Calculated properties

adsorbate-free TiN(100) versus a-Si$_3$N$_4$ with coverages of 4.3 NH$_2$ nm⁻² and 4.3 NH nm⁻², initial uptake of bis(ethylcyclopentadienyl)ruthenium after the inhibitor pyridine (100 Pa; a layer with a one-molecule gap in each cell wherever it stays), p$_{precursor}$ = 10 Pa
functional: transition-state theory on rev-vdW-DF2//r2SCAN+rVV10 (no better than guessing on published processes)
remark: this method missed its lab check on sticking probabilities; first steps on ideal surfaces, not a film's selectivity; one patch of a glass that a learned potential made; the slab has a lower form; this approach missed its lab check on selectivity; uptake on Si3N4 is rough; uptake on TiN(100) may be too low
base-10 logarithm of the TiN(100)-to-Si$_3$N$_4$ uptake rate ratio at 150 °C: -46.7
base-10 logarithm of the TiN(100)-to-Si$_3$N$_4$ uptake rate ratio at 250 °C: -37.7
base-10 logarithm of the TiN(100)-to-Si$_3$N$_4$ uptake rate ratio at 350 °C: -31.5

short-circuited capacitor of tetragonal P4mm PbTiO$_3$(001) with VN(001) electrodes, 17 cation planes thick, ending in TiO2, rock-salt VN strained to fit the film, abrupt single-domain model
functional: LDA on r2SCAN+rVV10 geometries
remark: the same calculation in HSE06 missed its lab check; the electrode is strained by up to 5.3%; sensitive to the k-mesh; carriers spilled into the film in r2SCAN+rVV10, so barriers and fields reflect a pinned band edge, not the interface
electron barrier height for polarization directed away from the interface: 0.14 eV
electron Schottky barrier height with polarization pointing toward the interface: -0.35 eV
φ$_{Bp}$ at the interface where P points from the electrode into the film: 1.44 eV
hole injection barrier at the electrode to which the polarization points: 1.93 eV

Si$_{40}$O$_{40}$N$_{18}$C$_{10}$H$_{14}$ model of amorphous SiOCN with 11 at.% hydrogen, one Kr atom, at the bottleneck of one simulation cell, in a ring of 8 Si, 1 C, 2 N and 5 O atoms, centered 2.12 Å from the nearest atom of the unperturbed glass, shortest contact Kr–H 2.40 Å
functional: r2SCAN on r2SCAN+rVV10 geometries
remark: not checked against measurements; the glass is a bond-switching model
overall permeation barrier along the optimal minimum-energy path (MEP) through the glass, referenced to the isolated gas species: 1.11 eV
E$_{TS}$ − E$_{min}$ for diffusion (TS: highest point of the easiest path through the glass, min: lowest-energy site): 1.11 eV

alpha-alumina (R$\bar{3}$c), point defect $\mathrm{Os_{Al}}$, spin magnetic moments of 1 and 2 μB in charge states -4 and -5, respectively, metastable in charge state -4
functional: DD-r2SCAN
remark: one charge is never the lowest (negative U); the same atoms are lower as another defect; an unsure charge correction
E(−4/−5) - E$_{VBM}$: 7.57 eV
E$_{CBM}$ - E(−4/−5): 2.58 eV

the reaction SiH2I2* → SiHI2* + H* on Ni-terminated δ-Ni2Si(100) (axes b < a < c)
functional: harmonic transition-state theory on RPBE//rev-vdW-DF2
remark: it probably has a faster way to split
log10 of the reverse rate constant in s⁻¹ at 300 °C, per site at unit coverages: 9.2
common logarithm of the reaction probability per molecule striking the surface from the gas at 300 °C: 0.0

the gas-phase dissociative ionization e⁻ + GeHMeCl → GeHMe⁺ + Cl + 2 e⁻
functional: r2SCAN-D4//ωB97X-D3(BJ)
remark: not checked against measurements
thermochemical onset at 0 K: 11.60 eV

isolated Sr⁰–Rh⁰ atom pair, minimum-energy electronic state among those found
functional: scalar-relativistic r2SCAN
HOMO energy at 1.3 Å: -2.81 eV
HOMO energy at 1.4 Å: -2.79 eV
HOMO energy at 1.5 Å: -2.82 eV
HOMO energy at 1.6 Å: -2.89 eV
HOMO energy at 1.8 Å: -3.09 eV
HOMO energy at 2 Å: -3.30 eV

Ru(0001) surface with a 1/4 ML p(2×2) oxygen adlayer in hcp hollow sites, C atom (bonded to H, 2 C and Ru; C-C 1.41 Å, C-Ru 2.25 Å; one of 6 alike) of intact adsorbed (benzene)(1,3-cyclohexadiene)ruthenium, surface concentration Γ = 0.99 nm⁻²
functional: RPBE ΔSCF on r2SCAN+rVV10 geometries
remark: not checked against measurements
core-level C 1s binding-energy shift (relative to C bonded to H, 2 C and Ru in gaseous Ru(C6H6)(chd), 1.41, 1.42 and 2.24 Å from its heavy neighbours, after adding the adsorbate-free surface's work function): -0.17 eV

substitutional N at the O site in an amorphous Al$_2$O$_3$ stack between Mo(110) electrodes with 6.2 extra O/nm², N = 8.9×10¹³ cm⁻², a-Al$_2$O$_3$ site coordinated to 3 Al, 5.2 Å from the electrode's outermost plane at interface 1
functional: r²SCAN
remark: one site in one model; not checked against measurements
E^f at E$_F$ of the metal electrode, vs. N$_2$ and O$_2$ molecules: 3.93 eV

the aqueous equilibrium [Cu(H2O)6]²⁺ + C3H10N2 ⇌ [Cu(C3H10N2)(H2O)3]²⁺ + 3 H2O, ligand, in any protonation state: 1,3-diaminopropane
functional: ωB97M-V/C-PCM//B3LYP-D4 with no outer waters
remark: the same calculation in ωB97M-V/SMD missed its lab check; a structure keeps a stray imaginary mode
log stability constant (log₁₀ K) at 25 °C: 18.9

amorphous SiO$_2$ with 4.1×10¹⁴ OH/cm², reaction [C2H3O2]* + Ru(cymene)(chd) → [C2H3O2]Ru(cymene)* + chd (Ru(cymene)(chd) = (1,3-cyclohexadiene)(p-cymene)ruthenium) at a full inhibitor layer of acetic acid (bound by AcOH + OH* → C2H3O2* + H2O; 3.4 per nm²), less one molecule per cell,, A = 1.45 nm² per cell
functional: HSE06-D3(BJ)//r2SCAN+rVV10
remark: not checked against measurements; one patch of a glass that a learned potential made; the slab has a lower form
reaction energy from the separated reactants to the separated products: 1.78 eV

amorphous Si$_{36}$F$_8$O$_{68}$ representing fluorosilicate glass (SiOF) with 7 at.% F, reaction Si-F + H2 → Si-H + HF of one molecule with one Si-F bond, at one 1.58 Å bond picked as typical, with the attacked Si bonded to F at 1.58, O at 1.61, O at 1.61 and O at 1.61 Å, and the leaving F to 1 Si, at the transition state
functional: r2SCAN+rVV10
remark: the glass is a bond-switching model
Bader charge on the attacked Si atom: 3.22 e
net Bader charge on the departing F: -0.77 e
Bader effective charge of the attacking H atom from the molecule: -0.51 e
Bader charge on the transferred H atom: 0.49 e

gas-phase reaction Zr(OMe)4(thf) → Zr(OMe)4 + THF, thf: tetrahydrofuran
functional: a collision-limit estimate on ωB97M(2)//PBE0-D3(BJ)
remark: not checked against measurements
upper-bound log10 k(p→∞) at 200 °C, with k in s⁻¹: 12.5

Ca2MgPt2 (Immm), (001) top surface, current along [100], single crystal with fully diffuse surfaces
functional: r2SCAN + a Boltzmann size-effect model
remark: not checked against measurements; its bulk resistivity comes from a calculation that missed its lab check
295 K resistivity of a 5 nm-thick film: 15.0 μΩ cm
295 K resistivity of a 10 nm-thick film: 11.8 μΩ cm
295 K resistivity of a 20 nm-thick film: 10.0 μΩ cm

diamond cubic silicon, ($\mathrm{Si_{i}}$–$\mathrm{Sn_{Si}}$) defect complex, charge +1, spin 1/2, about Cs symmetry, nucleus: Si with 4 Si at 2.38 to 2.39 Å, 2.77 Å from the atom with the most spin
functional: PBEsol on HSE06 geometries
remark: this charge is never the stable one; the isotropic part lacks core polarization
²⁹Si a$_{iso}$: -102 MHz
anisotropic ²⁹Si hyperfine constant b (A∥ = a + 2b): 0.06 MHz

hydroxylated m-HfO$_2$($\bar{1}$11) slab with 2.3 singly coordinated and 2.3 bridge-bonded OH groups per nm² of surface, surface O atom (bonded to Hf, and to Hf of the adsorbate; accepting an H bond from O; level with the adsorbate-free surface's top heavy atom) beside the adsorbed product of the step O-H* + HfCp(NMe2)3 → O-Hf(C5H5)(NMe2)2* + HNMe2, surface concentration Γ = 0.76 nm⁻²
functional: r2SCAN ΔSCF on r2SCAN+rVV10 geometries
remark: its lab check passed, but had no case like this; the product may have lower forms
E$_B$(O 1s) (adsorbate-free surface E$_{vac}$ = 0, calibrated to one experimental line): 534.75 eV
O 1s core-level shift with respect to the substrate line: -0.46 eV
initial-state O 1s chemical shift referenced to the substrate signal: -0.45 eV
final-state (screening) contribution to the O 1s binding energy shift from the substrate line: -0.01 eV

cubic cobalt monosilicide (CoSi) (P2$_1$3), point defect $\mathrm{Si_{i}}$, one host Co atom pushed out of its lattice position
functional: PBEsol + dilute-defect thermodynamics
remark: not checked against measurements; may not be converged with the cell's size
low-T effective defect formation energy, E$_f$^eff, for the on-stoichiometry crystal: 6.51 eV

Br-adsorbed Cu(110) (θ = 2.8 Br/nm², initially adsorbate-free surface), reaction 1/2 Br2(g) → Br(surface), surface area of 0.72 nm² per cell
functional: rev-vdW-DF2//r2SCAN+rVV10
remark: r2SCAN+rVV10 missed its lab check
average ΔE of reaction over the coverage range from zero to the present coverage: -2.03 eV
interval-averaged reaction energy (coverage from 1.4/nm² to the current coverage): -2.05 eV

isolated Zn⁰–Ga⁰ atom pair, lowest-energy state found, with respect to the isolated atoms
functional: scalar-relativistic MP2
remark: not checked against measurements
energy relative to the separated atoms at R = 0.7 Å: 470.6 eV
energy relative to the separated atoms at R = 0.8 Å: 282.6 eV
energy relative to the separated atoms at R = 1 Å: 101.1 eV
energy relative to the separated atoms at R = 1.1 Å: 61.56 eV
energy relative to the separated atoms at R = 1.2 Å: 38.58 eV
energy relative to the separated atoms at R = 1.3 Å: 24.75 eV

gas-phase dissociation SnH2(NMe2) → SnH2 + NMe2
functional: PBE0-D3(BJ)//ωB97X-D3(BJ)
remark: not checked against measurements
bond dissociation energy at 0 K: 1.59 eV

β-Si3N4(0001) with 6.0 NH2 and 6.0 NH per nm², etch step (*N)2(*NH)TiF + H2O(g) → (*N)2TiF(OH)···*NH2 (H2O adding across the Ti-N back bond (to *NH); Ti in place of the reacting Si atom), 1.50 nm² cell
functional: transition-state theory on HSE06-D3(BJ)//r2SCAN+rVV10
remark: r2SCAN+rVV10 missed its lab check on barriers
log10 of the reaction rate per free site in s⁻¹ from the gas phase at 1 Torr and 25 °C: -2.4
log10 of the reaction rate per free site in s⁻¹ from the gas phase at 1 Torr and 250 °C: -0.7
log10 of the reaction rate per free site in s⁻¹ from the gas phase at 1 Torr and 600 °C: 0.3
log₁₀[k(25 °C)/s⁻¹] for reaction from the adsorbed complex: 0.0
log₁₀[k(250 °C)/s⁻¹] for reaction from the adsorbed complex: 4.8
log₁₀[k(600 °C)/s⁻¹] for reaction from the adsorbed complex: 7.4

the reaction 28 TiAl(s) + Al(C2H5)3(g) → 29/2 TiAl2(s) + 15/2 TiH2(s) + 6 TiC(s)
functional: rev-vdW-DF2
remark: this method missed its lab check, putting depositions too far uphill
ΔE$_{el}$ for the reaction: -17.39 eV
reaction free energy at 200 °C with each gas at 1 bar: -15.99 eV
reaction free energy at 300 °C with each gas at 1 bar: -15.47 eV
reaction free energy at 400 °C with each gas at 1 bar: -14.96 eV

aqueous conversion of [Ni(C6H15NO3)(H2O)2]²⁺ (octahedral, triplet, ligand bound by 3 alcohol OH and 1 amine N, protonated at coordinated alcohol O ×3) to [Ni(C6H15NO3)(H2O)4]²⁺ (octahedral, triplet, ligand bound by 1 alcohol OH and 1 amine N, protonated at alcohol O ×2 and coordinated alcohol O), balanced by liquid water; ligand, in any protonation state: triethanolamine
functional: LC-ωPBE-D3(BJ)/SMD//B3LYP-D4 with no outer waters
remark: not checked against measurements
ΔG° at 25 °C: 44.2 kJ/mol

gas-phase dissociative electron attachment e⁻ + MgEtCl → MgCl⁻ + C2H5
functional: r2SCAN-D4//ωB97X-D3(BJ)
remark: not checked against measurements
thermochemical onset at 0 K: 0.71 eV

gas-phase reaction Sn(NH2)2(NMe2)2 → Sn(NH2)2(NMe2) + NMe2
functional: ωB97M(2)//PBE0-D3(BJ)
remark: not checked against measurements
bond dissociation energy at 298 K (as an enthalpy): 251.2 kJ/mol

HCOOH(ads) → CHOH(ads) + O(ads) on Mo(110) at a Cl precoverage of 5.3 nm⁻², in-plane cell area 1.12 nm²
functional: RPBE//rev-vdW-DF2
remark: the barrier may be too high, as the path starts above the reactants' lowest state; the layer rearranges into a higher form than its reference, and a lower one may exist; any barrier to entering the layer is left out
energy of the activated complex relative to the reactant in the gas phase: 0.31 eV

gas-phase reaction WCl5 + SiH(OSiH3)3 → W(Si(OSiH3)3)Cl4 + HCl, second reactant: a molecular model of a hydride; surface modeled: silica
functional: ωB97M-V//ωB97X-D3(BJ)
remark: not checked against measurements; another of the model's groups binds in the highest saddle, which may lie too low; strong spin-orbit coupling is left out
Δ‡H at 298 K (doublet PES, referenced to separated reactants): 88.9 kJ/mol

Zr(NEtMe)4 adsorbed on bare MgO(100), adsorbed as the whole molecule, 0.71 per square nanometre
functional: HSE06-D3//r2SCAN+rVV10
remark: not checked against measurements
binding energy to the surface (negative if bound): -2.39 eV

CH$_3$OH adsorbate on Si-terminated RhSi(011) with the MnP structure (lattice axes b < a < c)
functional: detailed balance with unit sticking on optB88-vdW//rev-vdW-DF2
remark: the same calculation in rev-vdW-DF2 missed its lab check on binding energies
base-10 logarithm of the desorption rate constant in s⁻¹ at 200 °C: 7.3
base-10 logarithm of the desorption rate constant in s⁻¹ at 300 °C: 8.8
base-10 logarithm of the desorption rate constant in s⁻¹ at 400 °C: 9.8

cubic zinc-blende AlN with Zr substituted on 18.8% of the cation sites and 6.25% of the cation sites left vacant for charge compensation, fully relaxed, single Al$_{36}$Zr$_9$N$_{48}$ SQS
functional: LDA
remark: not checked against measurements
energy referenced to the wurtzite polymorph: 105.4 meV per formula unit

low-density amorphous InGaZnO$_4$ (5.53 g/cm³), Zn atom (bonded to 3 O at 1.87 to 2.04 Å), no defects, quench #8
functional: HSE06 on r2SCAN geometries
remark: such values missed their lab check; a learned potential made the glass; the sign means little, as η is near 1
nuclear quadrupole coupling constant C_Q of ⁶⁷Zn: 46.8 MHz

clean bixbyite In$_2$O$_3$(111), reaction In* + TiF4(g) → [1 Ti in In's place, with 1 F adsorbed]* + InF3(g) at a top In atom (originally bonded to 5 O), surface area of 1.78 nm² per cell
functional: HSE06-D3(BJ)//r2SCAN+rVV10
remark: not checked against measurements
ΔE$_{rxn}$ of the conversion: 1.45 eV